Calculated properties

When Si_Y-Ca_Y in cubic yttrium(III) oxide in Ia-3, no. 206 (minimum-energy configuration at every charge state) is calculated with hybrid DFT (HSE06) (remark: not checked against measurements), the relaxation volume (charge +1, Fermi level at the valence band top) is -8.0 Å³ and the relaxation volume (charge +1, Fermi level at the conduction band bottom) is -3.4 Å³. We ran DFT (r2SCAN) on Ti_Al-Mg_Al in aluminum nitride (minimum-energy configuration at every charge state) (remark: not checked against measurements) and found that its relaxation volume (charge -1, Fermi level at the valence band top) is 9.4 Å³, its relaxation volume (charge -1, Fermi level at the conduction band bottom) is 2.7 Å³, its slope of the formation energy with tensile biaxial strain in the (001) plane (charge -1, Fermi level at the valence band top) is -368 meV/%, its slope of the formation energy with tensile strain under uniaxial stress along [100] (charge -1, Fermi level at the valence band top, minimum over orientations) is -134 meV/% and its slope of the formation energy with tensile strain under uniaxial stress along [100] (charge -1, Fermi level at the valence band top, maximum over orientations) is -126 meV/%. When Sc_Zr-Mg_Zr in monoclinic zirconium oxide (minimum-energy configuration at every charge state) is calculated with DD-r2SCAN (remark: the pair may not be bound; not checked against measurements), the relaxation volume (charge -3, Fermi level at the valence band top) is 4.0 Å³, the relaxation volume (charge -3, Fermi level at the conduction band bottom) is 3.1 Å³, the slope of the formation energy with tensile biaxial strain in the (001) plane (charge -3, Fermi level at the valence band top) is -91 meV/% and the slope of the formation energy with tensile strain under uniaxial stress along [100] (charge -3, Fermi level at the valence band top) is -134 meV/%. When P_C-Cl_C in 4H-silicon carbide (minimum-energy configuration at every charge state) is calculated with hybrid DFT (HSE06) (remark: not checked against measurements), the relaxation volume (charge 0) is 25.8 Å³, the slope of the formation energy with tensile biaxial strain in the (001) plane (charge 0) is -685 meV/%, the slope of the formation energy with tensile strain under uniaxial stress along [100] (charge 0, minimum over orientations) is -292 meV/% and the slope of the formation energy with tensile strain under uniaxial stress along [100] (charge 0, maximum over orientations) is -228 meV/%. When Va_O-Y_Hf in baddeleyite-type hafnium dioxide (minimum-energy configuration at every charge state) is calculated with DD-r2SCAN (remark: not checked against measurements), the relaxation volume (charge -1, Fermi level at the valence band top) is 5.2 Å³, the relaxation volume (charge -1, Fermi level at the conduction band bottom) is 4.0 Å³, the slope of the formation energy with tensile biaxial strain in the (001) plane (charge -1, Fermi level at the valence band top) is -107 meV/% and the slope of the formation energy with tensile strain under uniaxial stress along [100] (charge -1, Fermi level at the valence band top) is -63 meV/%. When N_i-Bi_Si in silicon (minimum-energy configuration at every charge state) is calculated with DD-r2SCAN, the relaxation volume (charge +1, Fermi level at the valence band top) is 22.3 Å³, the relaxation volume (charge +1, Fermi level at the conduction band bottom) is 19.6 Å³, the slope of the formation energy with tensile biaxial strain in the (001) plane (charge +1, Fermi level at the valence band top, minimum over orientations) is -242 meV/%, the slope of the formation energy with tensile biaxial strain in the (001) plane (charge +1, Fermi level at the valence band top, maximum over orientations) is -41 meV/%, the slope of the formation energy with tensile strain under uniaxial stress along [110] (charge +1, Fermi level at the valence band top, minimum over orientations) is -136 meV/% and the slope of the formation energy with tensile strain under uniaxial stress along [110] (charge +1, Fermi level at the valence band top, maximum over orientations) is 15 meV/%. We ran DD-r2SCAN on Ca on Ga's site next to Cl on O's site in β-Ga2O3 in C2/m (in its lowest form at each charge) (remark: not checked against measurements) and found that its relaxation volume (charge +2, Fermi level at the valence band top) is 19.6 Å³ and its relaxation volume (charge +2, Fermi level at the conduction band bottom) is 34.0 Å³. We ran hybrid DFT (HSE06) on Y_Zr-Mg_Hf in ordered Hf0.5Zr0.5O2 in Pc, no. 7 (ordered alloy, ground-state structure in each charge state) (remark: the pair may not be bound; not checked against measurements) and found that its relaxation volume (charge -3, Fermi level at the valence band top) is 9.8 Å³, its relaxation volume (charge -3, Fermi level at the conduction band bottom) is 4.6 Å³, its slope of the formation energy with tensile biaxial strain in the (001) plane (charge -3, Fermi level at the valence band top) is -151 meV/% and its slope of the formation energy with tensile strain under uniaxial stress along [100] (charge -3, Fermi level at the valence band top) is 20 meV/%. We ran r2SCAN (VASP) on Sb on Ga's site at the coherent twin boundary on (111) in GaP in F-43m (a rotation twin, charge 0) and found that its relaxation volume (far from the fault) is 17.7 Å³. When the point defect Cr_Ga in gallium antimonide (minimum-energy configuration at every charge state) is calculated with DD-r2SCAN (remark: not checked against measurements), the relaxation volume (charge -1, Fermi level at the valence band top) is 3.2 Å³, the relaxation volume (charge -1, Fermi level at the conduction band bottom) is -20.0 Å³, the slope of the formation energy with tensile biaxial strain in the (001) plane (charge -1, Fermi level at the valence band top, minimum over orientations) is -73 meV/%, the slope of the formation energy with tensile biaxial strain in the (001) plane (charge -1, Fermi level at the valence band top, maximum over orientations) is 17 meV/%, the slope of the formation energy with tensile strain under uniaxial stress along [110] (charge -1, Fermi level at the valence band top, minimum over orientations) is -35 meV/% and the slope of the formation energy with tensile strain under uniaxial stress along [110] (charge -1, Fermi level at the valence band top, maximum over orientations) is 8 meV/%. We ran DD-r2SCAN on H_i-Y_Hf in hafnon (hafnium orthosilicate) (minimum-energy configuration at every charge state) (remark: not checked against measurements) and found that its relaxation volume (charge 0) is 9.6 Å³, its slope of the formation energy with tensile biaxial strain in the (001) plane (charge 0) is -203 meV/%, its slope of the formation energy with tensile strain under uniaxial stress along [100] (charge 0, minimum over orientations) is -119 meV/% and its slope of the formation energy with tensile strain under uniaxial stress along [100] (charge 0, maximum over orientations) is -74 meV/%. We ran hybrid DFT (HSE06) on the point defect Y_Ga in gallium(III) arsenide (minimum-energy configuration at every charge state) and found that its relaxation volume (charge 0) is 20.9 Å³, its slope of the formation energy with tensile biaxial strain in the (001) plane (charge 0) is -108 meV/% and its slope of the formation energy with tensile strain under uniaxial stress along [110] (charge 0) is -53 meV/%. When Va_Ti-Pt_Ti in α-titanium in P63/mmc, no. 194 (ground-state configuration along the migration path) is calculated with DFT (r2SCAN) (remark: a rival form or path lies close; the same calculation in PBEsol missed its lab check), the relaxation volume is -10.6 Å³. We ran hybrid DFT (HSE06) on interstitial S in α-quartz GeO2 in P3121 (in the lowest form on its migration path) (remark: a rival form or path lies close; not checked against measurements) and found that its relaxation volume (charge +2, Fermi level at the valence band top) is 16.0 Å³ and its relaxation volume (charge +2, Fermi level at the conduction band bottom) is 34.0 Å³. We ran DFT (r2SCAN) on Ca_Al-Ca_Al in alpha-aluminium oxide in R-3c, no. 167 (minimum-energy configuration at every charge state) (remark: not checked against measurements) and found that its relaxation volume (charge -1, Fermi level at the valence band top) is 23.8 Å³ and its relaxation volume (charge -1, Fermi level at the conduction band bottom) is 15.8 Å³. When interstitial Ni in Cu2O in Pn-3m (in the lowest form on its migration path) is calculated with DFT-PBEsol (remark: a rival form or path lies close; not checked against measurements), the relaxation volume (charge 0) is 0.3 Å³. When Ge on Si's site next to Mg on Si's site in alpha-quartz SiO2 in P3221 (in its lowest form at each charge) is calculated with DFT (r2SCAN) (remark: not checked against measurements), the relaxation volume (charge -2, Fermi level at the valence band top) is 17.6 Å³, the relaxation volume (charge -2, Fermi level at the conduction band bottom) is -12.3 Å³, the slope of the formation energy with tensile biaxial strain in the (001) plane (charge -2, Fermi level at the valence band top) is -91 meV/%, the slope of the formation energy with tensile strain under uniaxial stress along [100] (charge -2, Fermi level at the valence band top, minimum over orientations) is -56 meV/% and the slope of the formation energy with tensile strain under uniaxial stress along [100] (charge -2, Fermi level at the valence band top, maximum over orientations) is -7 meV/%. We ran DD-r2SCAN on Na on Mg's site next to Ti on Mg's site in MgO in Fm-3m (in its lowest form at each charge) (remark: not checked against measurements) and found that its relaxation volume (charge -1, Fermi level at the valence band top) is 9.2 Å³ and its relaxation volume (charge -1, Fermi level at the conduction band bottom) is -1.1 Å³. We ran DFT (r2SCAN) on interstitial Sn in CaF2 in Fm-3m (in the lowest form on its migration path) (remark: depends on the cell's size; a rival form or path lies close; not checked against measurements) and found that its relaxation volume (charge +2, Fermi level at the valence band top) is 30.0 Å³ and its relaxation volume (charge +2, Fermi level at the conduction band bottom) is 51.5 Å³.